DFT results

* rock-salt ZnO (Fm-3m), (001) surface, 6.4 Å film: PW91 CBM depth below vacuum 4.31 eV [measured: ZnO (P63mc): electron affinity 4.35 eV (approximate)]
* Al, (0001) surface slab, slab thickness of about 12 Å: r²SCAN E_vac − E_F 4.11 eV
* W3MoTe8 (tungsten molybdenum telluride) (Pm): PBE+D3(BJ) a 6.276 Å, b lattice parameter 3.483 Å, lattice constant c 13.55 Å, D_calc 9.356 g cm⁻³, average nearest-neighbor distance 2.742 Å, ∠(a, c) of the conventional cell 90.12 degrees
* TiRuGe (titanium ruthenium germanide) (P4/nmm), (001) surface plane, slab thickness = 18.2 Å: revPBE N(E) within ~0.2 eV of E_F 0.430 states/eV per atom
* Mg6S5Se (P3m1), neutral vacancy on the S sublattice (site 2 of 5), 36-atom host supercell: GGA-PBEsol average displacement of first-nearest-neighbor atoms away from the defect site -0.209 Å, largest displacement magnitude among host-lattice atoms 0.265 Å
* BiSb3Se3Te3 (Cm), nanosheet, 1L nanosheet: PBE+D3(BJ) computed E_g^dir 1.116 eV
* InGaS2 (indium gallium sulfide) (P-3m1), nanosheet, 2 monolayers: HSE06@PBE (remark: doubtful) ionization energy 6.81 eV
* CdZnSSe (Pmc21), (010) surface, 14.1 Å film: GGA-PBEsol ionization energy 5.65 eV
* Pt-Cd-Sn compound Pt2CdSn (P-6m2), (11-20) surface plane, slab thickness = 4.1 Å: GGA-PBE (remark: doubtful) N(E) within ~0.2 eV of E_F 0.619 states/eV per atom
* δ-GaSe (P6_3mc), nanosheet, 3 monolayers: r2SCAN+D3(BJ) reciprocal of the direction-averaged inverse hole effective mass 4.360 m0
* SnPtS2Se2 (Pm): PBE+D3(BJ) atomic volume 21.3 A^3/atom
* HfSiC2 (R3m), (11-20) surface plane, slab thickness = 11.5 Å: GGA-PBEsol average nearest-neighbor distance 1.932 Å, z_max − z_min of the slab's atomic positions 10.21 Å, shortest interatomic distance 1.811 Å